* Bi3SbTe6 (R-3m), Sn on Te's site, an ordered alloy, on the 6c site with 3 Bi neighbours at a mean 3.07 Å, in the growth that favours it most, with chemical potentials relative to the elements of -0.35 eV for Sn and -0.22 eV for Te: r2SCAN+rVV10 with HSE06 band edges (remark: not checked against measurements) formation energy at the VBM for charge state -2 2.20 eV, ΔHf (EF = E_VBM + Eg/2) 1.50 eV
* MeCpRh(CHD)/H2O thermal ALD of Rh on Rh(211), doses: 10 Pa for 2 s then 100 Pa for 10 s, with 5 s purges, chd: 1,3-cyclohexadiene: a mean-field microkinetic model on RPBE//rev-vdW-DF2 (worse than guessing on published processes) (remark: this model missed its lab check; every site acts as a step edge in the model; the precursor already loosens a ligand as it lands; the model has no sink for the precursor's carbon, so any that stays limits growth; unlimited, CVD-like growth from an endless supply of gas, with solid C favoured) net Rh loading per cycle at T = 100 °C 0.40 atoms/nm², net Rh loading per cycle at T = 200 °C 0.30 atoms/nm²
* tetragonal GeO2, iridium on the germanium site (Ir_{Ge}), charge +1, spin 1, about D2h symmetry, nucleus: O with 2 Ge at 1.91 Å and 1 Ir at 1.92 Å, 1.92 Å from the atom with the most spin, mean of 2 alike: r2SCAN on HSE06 geometries (remark: in a test radical the isotropic part was over 25% off the all-electron value) a_iso(¹⁷O) -7.61 MHz, anisotropic part b of the ¹⁷O hyperfine interaction (A∥ = a_iso + 2b) -8.00 MHz
* interstitial H near the interface of SiO2 on relaxed Si0.75Ge0.25(001), 0.2 Å into the Si0.75Ge0.25 from interface 1, bonded to 2 Si at charge +1, bonded to 1 Si at charge -1: TASK (remark: one site in one model; its depth differs with its charge; the same calculation in HSE06 missed its lab check) trap energy ET − EV for the +1/-1 transition, with respect to the Si0.75Ge0.25 valence band 0.56 eV
* interstitial H in amorphous In-Sn-O with an In/Sn atomic ratio of 9/1, 153-atom sample no. 2: r2SCAN + transition-state theory (remark: a learned potential made the glass; the activation energy is too high, to judge by measurements on In-Ga-Zn oxides) activation energy of the defect diffusion coefficient, charge +1, 100–400 °C 1.05 eV, common logarithm of the pre-exponential diffusion constant D₀ in cm² s⁻¹, charge state +1, 100 to 400 °C -2.0
* one adsorbed Ni atom on an W(211) substrate: RPBE (remark: the same calculation in r2SCAN+rVV10 missed its lab check on barriers) lowest hopping diffusion barrier 0.434 eV, activation energy for surface diffusion by hopping, second-lowest-barrier direction 0.996 eV
* H interstitial near the amorphous La2O3/amorphous HfO2 interface, 5.2 Å into the amorphous HfO2 from interface 1, bonded to 1 O at charge +1, bonded to 3 Hf at charge -1: DFT-r2SCAN (remark: one site in one model; a metastable level in HSE06; the H stays a proton, with its electrons on the stack's own atoms; the same calculation in HSE06 missed its lab check) (0/-1) charge transition level above the VBM of amorphous La2O3 0.58 eV
* rutile SnO2 (P42/mnm), C on O's site, net spin 1 μB at charge +5 and 0 μB at charge +4, in a metastable form at charge +5: DFT-HSE06 (remark: it has rearranged away from the named sites; one charge is never the lowest (negative U); the same atoms are lower as another defect; an unsure charge correction) mass-weighted displacement ΔQ between charge states +5 and +4 4.64 amu^½ Å, maximum atomic displacement between charge states +5 and +4 0.35 Å
* the aqueous cleavage of the Al-N bond of Al(OH)2(H2O)-NHAl(OH)2(H2O) (a cluster model of AlN) by H3PO4, 3 further explicit waters, etchant at 1 mol/L, a path on which the metal first binds the new group: PBE0-D3(BJ)/SMD//B3LYP-D4 (remark: this method missed its lab check; the metal has fewer neighbors than in many solids, so may react far more easily than its film; the metal may hold too few waters; ωB97M-V's barriers on metals are below measured ones; forms with a further bridge, which can be much lower, were left out) log10(k_Eyring/s⁻¹) per bond at 25 °C with 1 mol/L etchant 4.0
* the reaction NH2* → NH* + H* on Al/Cu-terminated η2-CuAl(001) (axes b < c < a): harmonic transition-state theory on r2SCAN+rVV10//rev-vdW-DF2 (remark: the same calculation in rev-vdW-DF2 missed its lab check on barriers) decadic logarithm of the forward rate coefficient in s⁻¹ at 200 °C -2.0, decadic logarithm of the forward rate coefficient in s⁻¹ at 300 °C 0.7, decadic logarithm of the forward rate coefficient in s⁻¹ at 400 °C 2.6, log10 of the reverse reaction rate per site in s⁻¹ at unit coverages and 300 °C 6.6
* In-Ga-Zn oxide (amorphous, 1:3:2 metal atomic ratio), Zn atom (bonded to 4 O at 1.89 to 2.11 Å), defect-free, quenched sample 8: r2SCAN with semicore states (remark: such values missed their lab check; a learned potential made the glass) ⁶⁷Zn C_Q -23.9 MHz
* HfSiO4/Si(001) interface with a nearby oxygen vacancy, 0.4 Å into the amorphous HfSiO4 from interface 1, the upper (001) face of Si against HfSiO4, total charge +2, reaction: H in the O vacancy + H on a nearby anion → the vacancy + H2: HISS + transition-state theory with a kT/h prefactor (remark: one path at one site in one model; the reactants have a lower arrangement; not checked against measurements) log10 of the forward rate constant (s⁻¹) from the ZPE-corrected barrier at 125 °C 1.2, log10 of the forward rate constant (s⁻¹) from the ZPE-corrected barrier at 400 °C 6.2
* hydroxylated m-HfO2(001) slab with 7.6 bridge-bonded OH per nm² of surface, Mo atom (bonded to 6 F, and to O of the surface) of intact adsorbed MoF6, coverage 0.95 per nm²: r2SCAN on r2SCAN+rVV10 geometries (remark: at best metastable, as a reacted form is lower; less sure, as electrons probably drifted into a level that the hole pulls down) Bader charge of Mo with the core hole (hole charge included) 2.78 e, Bader electrons gained by the adsorbate upon core-hole creation (overestimates the charge transfer) 0.67
* α-cristobalite SiO2(101) with a single-silanol density of 4.9 nm⁻², band of the O-H stretch of hydrogen-bonded OH bonded to Si (the higher in wavenumber of 2 such; one mode per cell) at the reacting site after the step O-SiMe3* + SiH(NMe2)3 → O-SiH(NMe2)2* + SiMe3(NMe2) (earlier: SiMe3(NMe2) binds at O-H and loses NMe2 as HNMe2), 1.6 nm² cell: DFT-PBEsol (remark: not checked against measurements; the product may have lower forms; rough, from few k-points) IIR per cell (in-plane, x + y) 1100 km/mol
* Ta substitution for Al at the (112)[1-10] symmetric tilt GB in CuAl2 (θ phase), one solute atom per 0.83 nm²: DFT-r2SCAN (remark: not checked against measurements; the fracture surfaces are metastable) Rice-Wang ΔW_sep per solute, most favorable free-surface site on either side of the fracture (< 0 embrittling) 0.29 eV, change in work of separation per unit area (solute at its most stable site on either fracture surface) 0.06 J/m2, FS segregation energy of the solute from a substitutional site in bulk CuAl2, minimum-energy site on either fracture surface (negative = bound) -0.21 eV
* F elimination from adsorbed RhF6 to adsorbed RhF5 on Si-terminated RhSi(011) (MnP-type, lattice axes b < a < c) carrying 20.2 Rh/nm², 1.58 nm² cell: optB88-vdW//rev-vdW-DF2 (remark: the same calculation in rev-vdW-DF2 missed its lab check on clean surfaces' barriers; an adsorbed state may be short-lived) activation energy from the adsorbed reactant 0.33 eV